First-principles data

crystal	system	method	result
Sc/F co-substituted polar orthorhombic ZrO2, Sc at 6.25% of the cation sublattice and F at 3.12% of the anion sublattice	zero stress, one Zr30Sc2O62F2 special quasirandom structure (SQS)	r2SCAN+rVV10	cell volume normalised by the number of cation sites 33.87 Å3; average anion off-centering along the polar direction, relative to the fluorite sites 0.287 Å
AlN, layered hexagonal, buckling suppressed by constraint, cation-site dopants Li (4.17%) and Ti (8.33%)	zero stress, one Al42Ti4Li2N48 special quasirandom structure (SQS)	r2SCAN+rVV10	cell volume normalised by the number of cation sites 19.69 Å3; ratio of the c to the a lattice parameter 1.250